Calculated properties

With transition-state theory on r²SCAN+rVV10, we obtain for the reaction N-H* + Ru(cymene)(chd) → N-Ru(cymene)(chd·H)* (Ru(cymene)(chd) = (1,3-cyclohexadiene)(p-cymene)ruthenium) at a full inhibitor layer of acetylacetone (enol) (bound by Hacac + NH2* → C5H7O2* + NH3; 3.4 per nm²) on amorphous Si₃N₄ with 4.3 NH₂ and 4.3 NH per 100 Å² of surface (1.16 nm² surface unit cell, gas-phase pressure of 10 Pa) (remark: not checked against measurements; from a constrained structure, not a true saddle; its edge-sharing tetrahedra may be unusually reactive; one patch of a glass that a learned potential made; the final products' energy is unknown; the slab has a lower form; with estimated vibrations) a log10 of the net rate per site in s⁻¹, ignoring competing reactions (150 °C) of -61.6, a log10 of the net rate per site in s⁻¹, ignoring competing reactions (250 °C) of -50.0 and a log10 of the net rate per site in s⁻¹, ignoring competing reactions (350 °C) of -42.1.
With transition-state theory on rev-vdW-DF2//r²SCAN+rVV10, we obtain for the reaction [C2H6N]* + MoCl5 → Cl* + [C2H6N]MoCl4 at a full inhibitor layer of (dimethylamino)trimethylsilane (bound by SiMe3(NMe2) → SiC3H9* + C2H6N*; 0.7 per nm²) on dehydrated surface of amorphous SiO₂ bearing strained, exposed Si centers and 1.4 free OH groups per square nanometer (1.45 nm² surface unit cell, gas-phase pressure of 10 Pa) (remark: not checked against measurements; one patch of a glass that a learned potential made; the slab has a lower form; with estimated vibrations) a log10 of the net rate per site in s⁻¹, ignoring competing reactions (250 °C) of -9.1, a log10 of the net rate per site in s⁻¹, ignoring competing reactions (400 °C) of -7.3 and a log10 of the net rate per site in s⁻¹, ignoring competing reactions (550 °C) of -6.2.
With transition-state theory on rev-vdW-DF2//r²SCAN+rVV10, we obtain for the reaction Mo(NMe2)4 → Mo(NMe2)3* + NMe2* (Mo(NMe2)4 = tetrakis(dimethylamido)molybdenum) on clean ruthenium (0001) surface (1.01 nm² surface unit cell, gas-phase pressure of 10 Pa) (remark: this method missed its lab check on sticking probabilities; a structure isn't fully relaxed; crowded by its periodic images; the path was followed in a higher electronic state; with estimated vibrations) a log10 of the net rate per site in s⁻¹, ignoring competing reactions (150 °C) of 4.2, a log10 of the net rate per site in s⁻¹, ignoring competing reactions (250 °C) of 4.1, a log10 of the net rate per site in s⁻¹, ignoring competing reactions (350 °C) of 4.1 and a log10 of the net rate per site in s⁻¹, ignoring competing reactions (450 °C) of 4.1.
Calculations on the reaction Ru(tmm)(CO)3 → Ru(tmm)(CO)2* + CO (Ru(tmm)(CO)3 = tricarbonyl(trimethylenemethane)ruthenium) on OH/4H-SiC(0001) (one OH on every first-layer Si) (0.98 nm² surface unit cell, gas-phase pressure of 10 Pa) with transition-state theory on r²SCAN+rVV10 (remark: this method missed its lab check on sticking probabilities; a higher saddle may lie on the way; on the hexagonally stacked one of this polytype's two terraces) yield a log10 of the net rate per site in s⁻¹, ignoring competing reactions (150 °C) of -16.9, a log10 of the net rate per site in s⁻¹, ignoring competing reactions (250 °C) of -13.7, a log10 of the net rate per site in s⁻¹, ignoring competing reactions (350 °C) of -11.4 and a log10 of the net rate per site in s⁻¹, ignoring competing reactions (450 °C) of -9.8.
Calculations on the reaction Mo(MeCp)(CO)2(NO) → O* + C8H7MoNO2* (Mo(MeCp)(CO)2(NO) = dicarbonyl(methylcyclopentadienyl)(nitrosyl)molybdenum) at a full inhibitor layer of acetylacetone (enol) (bound by Hacac → C5H7O2* + ½ H2; 3.4 per nm²) on clean (100) surface of TiN (1.78 nm² surface unit cell, gas-phase pressure of 10 Pa) with transition-state theory on optB88-vdW//r²SCAN+rVV10 (remark: not checked against measurements; a product has no bond to the surface, and might desorb; its electronic state is in doubt; with estimated vibrations) yield a log10 of the net rate per site in s⁻¹, ignoring competing reactions (150 °C) of -17.6, a log10 of the net rate per site in s⁻¹, ignoring competing reactions (250 °C) of -14.9 and a log10 of the net rate per site in s⁻¹, ignoring competing reactions (350 °C) of -13.1.
With transition-state theory on rev-vdW-DF2//r²SCAN+rVV10, we obtain for the reaction [C4H3N]H* + MoCl5 → [C4H3N]MoCl4* + HCl at a full inhibitor layer of pyrrole (bound by pyrrole → C4H4N* + ½ H2; 4.7 per nm²) on clean tungsten (110) surface (1.48 nm² surface unit cell, gas-phase pressure of 10 Pa) (remark: not checked against measurements; each molecule is taken to wait as the bound ion; from a constrained structure, not a true saddle; the adsorbed precursor is ionized, so this holds only at about one per cell; the separated products may be too high; with estimated vibrations) a log10 of the net rate per site in s⁻¹, ignoring competing reactions (250 °C) of -1.5, a log10 of the net rate per site in s⁻¹, ignoring competing reactions (400 °C) of 1.2 and a log10 of the net rate per site in s⁻¹, ignoring competing reactions (550 °C) of 1.2.
With transition-state theory on rev-vdW-DF2//r²SCAN+rVV10, we obtain for the reaction CH3S* → CH3* + S* at a full inhibitor layer of methanethiol (bound by MeSH → CH3S* + ½ H2; 7.8 per nm²) on clean molybdenum (110) surface (A = 1.54 nm² per cell) (remark: r2SCAN+rVV10 missed its lab check on layers' densities and losses; the product can fall back, so it assumes a further step that takes 1 s; the products may lie far above their lowest places) a log10 of the net rate per site in s⁻¹, ignoring competing reactions (150 °C) of 2.4, a log10 of the net rate per site in s⁻¹, ignoring competing reactions (250 °C) of 1.9, a log10 of the net rate per site in s⁻¹, ignoring competing reactions (350 °C) of 1.6 and a log10 of the net rate per site in s⁻¹, ignoring competing reactions (450 °C) of 1.4.
With transition-state theory on rev-vdW-DF2//r²SCAN+rVV10, we obtain for the reaction Hf(NMe2)4 → C8H23HfN4* + H* (by C-H scission; Hf(NMe2)4 = tetrakis(dimethylamido)hafnium) at a full inhibitor layer of iodoethane (bound by EtI → C2H5* + I*; 2.7 per nm²), less one molecule per cell, on clean copper (111) surface (1.48 nm² surface unit cell, gas-phase pressure of 10 Pa) (remark: not checked against measurements; an unconfirmed saddle; assumes that the H is carried off; with estimated vibrations) a log10 of the net rate per site in s⁻¹, ignoring competing reactions (150 °C) of -4.0, a log10 of the net rate per site in s⁻¹, ignoring competing reactions (250 °C) of -4.3 and a log10 of the net rate per site in s⁻¹, ignoring competing reactions (350 °C) of -4.5.
With transition-state theory on rev-vdW-DF2//r²SCAN+rVV10, we obtain for the reaction [C2H3O2]* + Hf(NMe2)4 → NMe2* + [C2H3O2]Hf(NMe2)3 (Hf(NMe2)4 = tetrakis(dimethylamido)hafnium) at a full inhibitor layer of acetic acid (bound by AcOH + OH* → C2H3O2* + H2O; 3.4 per nm²) on amorphous WO₃ slab with a surface OH density of 4.1 per nm², modeling the native oxide on tungsten (1.46 nm² surface unit cell, gas-phase pressure of 10 Pa) (remark: not checked against measurements; from a constrained structure, not a true saddle; may be too low, as electrons probably enter the slab's coarsely sampled conduction band; one patch of a glass that a learned potential made; with estimated vibrations) a log10 of the net rate per site in s⁻¹, ignoring competing reactions (150 °C) of -16.1, a log10 of the net rate per site in s⁻¹, ignoring competing reactions (250 °C) of -14.1 and a log10 of the net rate per site in s⁻¹, ignoring competing reactions (350 °C) of -12.7.
With transition-state theory on rev-vdW-DF2//r²SCAN+rVV10, we obtain for the reaction Ru(EtCp)2 → Ru(EtCp)* + EtCp* (Ru(EtCp)2 = bis(ethylcyclopentadienyl)ruthenium) at a full inhibitor layer of butanal (bound by butanal → C4H7O* + ½ H2; 6.1 per nm²), less one molecule per cell, on clean cobalt (0001) surface (1.47 nm² surface unit cell, gas-phase pressure of 10 Pa) (remark: not checked against measurements; from a constrained structure, not a true saddle; the final products' energy is unknown; the inhibitors move aside, over an unknown barrier; the reference layer relaxed to a lower form; with estimated vibrations) a log10 of the net rate per site in s⁻¹, ignoring competing reactions (150 °C) of -83.5, a log10 of the net rate per site in s⁻¹, ignoring competing reactions (250 °C) of -67.8 and a log10 of the net rate per site in s⁻¹, ignoring competing reactions (350 °C) of -57.1.
With transition-state theory on optB88-vdW//r²SCAN+rVV10, we obtain for the reaction OH* + aniline → NHPh* + H2O on amorphous TiO₂ with 4.1 OH per 100 Å² of surface (1.46 nm² surface unit cell, gas-phase pressure of 10 Pa) (remark: r2SCAN+rVV10 missed its lab check on sticking probabilities; one patch of a glass that a learned potential made) a log10 of the net rate per site in s⁻¹, ignoring competing reactions (150 °C) of 0.8, a log10 of the net rate per site in s⁻¹, ignoring competing reactions (250 °C) of 1.4, a log10 of the net rate per site in s⁻¹, ignoring competing reactions (350 °C) of 1.0 and a log10 of the net rate per site in s⁻¹, ignoring competing reactions (450 °C) of 0.7.
Calculations on the reaction MoCl5 → MoCl4* + Cl* at a full inhibitor layer of butylphosphonic acid (bound by BuPO3H2 + OH* → PC4H10O3* + H2O; 5.4 per nm²), less one molecule per cell, on amorphous Al₂O₃ with 7.2 OH per 100 Å² of surface (1.11 nm² surface unit cell, gas-phase pressure of 10 Pa) with transition-state theory on HSE06-D3(BJ)//r²SCAN+rVV10 (remark: not checked against measurements; a surface atom is drawn up, over an unknown barrier; an unconfirmed saddle; one patch of a glass that a learned potential made; the product can fall back, so it assumes a further step that takes 1 s; the reference layer relaxed to a lower form; the slab has a lower form; with estimated vibrations) yield a log10 of the net rate per site in s⁻¹, ignoring competing reactions (250 °C) of -9.6, a log10 of the net rate per site in s⁻¹, ignoring competing reactions (400 °C) of -7.9 and a log10 of the net rate per site in s⁻¹, ignoring competing reactions (550 °C) of -7.4.
Calculations on the reaction O-H* + HfCp(NMe2)3 → O-Hf(C5H5)(NMe2)2* + HNMe2 (HfCp(NMe2)3 = (cyclopentadienyl)tris(dimethylamido)hafnium) at a full inhibitor layer of bis(dimethylamino)dimethylsilane (bound by SiMe2(NMe2)2 + H* → SiC4H12N* + C2H7N; 1.7 per nm²) on amorphous HfO₂ with 6.7 OH per 100 Å² of surface (1.19 nm² surface unit cell, gas-phase pressure of 10 Pa) with transition-state theory on optB88-vdW//r²SCAN+rVV10 (remark: not checked against measurements; a product has no bond to the surface, and might desorb; a surface atom is drawn up, over an unknown barrier; one patch of a glass that a learned potential made; with estimated vibrations) yield a log10 of the net rate per site in s⁻¹, ignoring competing reactions (150 °C) of -19.7, a log10 of the net rate per site in s⁻¹, ignoring competing reactions (250 °C) of -17.3 and a log10 of the net rate per site in s⁻¹, ignoring competing reactions (350 °C) of -15.7.
Calculations on the reaction O-H* + Ge2H6 → O-GeH3* + GeH4 on amorphous Si₂N₂O functionalized with NH₂ at 1.7/nm², OH at 3.4/nm² and NH at 3.4/nm² (1.18 nm² surface unit cell, gas-phase pressure of 10 Pa) with transition-state theory on optB88-vdW//r²SCAN+rVV10 (remark: r2SCAN+rVV10 missed its lab check on sticking probabilities; a lower path may exist; its edge-sharing tetrahedra may be unusually reactive; one patch of a glass that a learned potential made; the saddle may be that of another motion; the slab has a lower form; with estimated vibrations) yield a log10 of the net rate per site in s⁻¹, ignoring competing reactions (150 °C) of -13.9, a log10 of the net rate per site in s⁻¹, ignoring competing reactions (250 °C) of -11.3, a log10 of the net rate per site in s⁻¹, ignoring competing reactions (350 °C) of -9.5 and a log10 of the net rate per site in s⁻¹, ignoring competing reactions (450 °C) of -8.2.
Calculations on the reaction Si-H* + TiI4 → Si-I* + TiHI3 on Si(100)-(2×1):H with one H per dimer atom (1.18 nm² surface unit cell, gas-phase pressure of 10 Pa) with transition-state theory on optB88-vdW//r²SCAN+rVV10 (remark: r2SCAN+rVV10 missed its lab check on sticking probabilities) yield a log10 of the net rate per site in s⁻¹, ignoring competing reactions (150 °C) of -7.3, a log10 of the net rate per site in s⁻¹, ignoring competing reactions (250 °C) of -6.2, a log10 of the net rate per site in s⁻¹, ignoring competing reactions (350 °C) of -5.4 and a log10 of the net rate per site in s⁻¹, ignoring competing reactions (450 °C) of -4.8.
With transition-state theory on rev-vdW-DF2//r²SCAN+rVV10, we obtain for the reaction O-H* + Ru(C6H6)(chd) → O-Ru(chd)(C6H6·H)* (Ru(C6H6)(chd) = (benzene)(1,3-cyclohexadiene)ruthenium) on Cu₂O(100) with 5.6 bridging OH/nm² (model of native copper oxide) (1.43 nm² surface unit cell, gas-phase pressure of 10 Pa) (remark: this method missed its lab check on sticking probabilities; a lower path may exist; the product can fall back, so it assumes a further step that takes 1 s; with estimated vibrations) a log10 of the net rate per site in s⁻¹, ignoring competing reactions (150 °C) of -19.3, a log10 of the net rate per site in s⁻¹, ignoring competing reactions (250 °C) of -18.2, a log10 of the net rate per site in s⁻¹, ignoring competing reactions (350 °C) of -17.4 and a log10 of the net rate per site in s⁻¹, ignoring competing reactions (450 °C) of -16.8.
With transition-state theory on rev-vdW-DF2//r²SCAN+rVV10, we obtain for the reaction aniline → C6H6N* + H* (by C-H scission) on bare Ir(111) (1.02 nm² cell, gas at 10 Pa) (remark: this method missed its lab check on sticking probabilities; assumes that the H is carried off; with estimated vibrations) a log10 of the net rate per site in s⁻¹, ignoring competing reactions (150 °C) of 0.3, a log10 of the net rate per site in s⁻¹, ignoring competing reactions (250 °C) of 3.0, a log10 of the net rate per site in s⁻¹, ignoring competing reactions (350 °C) of 4.2 and a log10 of the net rate per site in s⁻¹, ignoring competing reactions (450 °C) of 4.3.
With transition-state theory on rev-vdW-DF2//r²SCAN+rVV10, we obtain for the reaction Hf(NMe2)4 → C8H23HfN4* + H* (by C-H scission; Hf(NMe2)4 = tetrakis(dimethylamido)hafnium) at a full inhibitor layer of bis(dimethylamino)dimethylsilane (bound by SiMe2(NMe2)2 → SiC4H12N* + C2H6N*; 1.3 per nm²) on clean (001) surface of C54-type TiSi₂ (1.57 nm² surface unit cell, gas-phase pressure of 10 Pa) (remark: not checked against measurements; a product has no bond to the surface, and might desorb; assumes that the H is carried off; the slab has a lower form; with estimated vibrations) a log10 of the net rate per site in s⁻¹, ignoring competing reactions (150 °C) of -19.2, a log10 of the net rate per site in s⁻¹, ignoring competing reactions (250 °C) of -16.9 and a log10 of the net rate per site in s⁻¹, ignoring competing reactions (350 °C) of -15.3.
With transition-state theory on optB88-vdW//r²SCAN+rVV10, we obtain for the reaction Hf(NMe2)4 → Hf(NMe2)3* + NMe2* (Hf(NMe2)4 = tetrakis(dimethylamido)hafnium) on amorphous MoO₃ with 4.1 × 10¹⁴ OH/cm² (model of Mo native oxide) (1.46 nm² surface unit cell, gas-phase pressure of 10 Pa) (remark: r2SCAN+rVV10 missed its lab check on sticking probabilities; a structure isn't fully relaxed; an electron probably moves on adsorption; crowded by its periodic images; from a constrained structure, not a true saddle; its electronic state is in doubt; one patch of a glass that a learned potential made; with estimated vibrations) a log10 of the net rate per site in s⁻¹, ignoring competing reactions (150 °C) of 2.1, a log10 of the net rate per site in s⁻¹, ignoring competing reactions (250 °C) of 3.8, a log10 of the net rate per site in s⁻¹, ignoring competing reactions (350 °C) of 4.0 and a log10 of the net rate per site in s⁻¹, ignoring competing reactions (450 °C) of 4.0.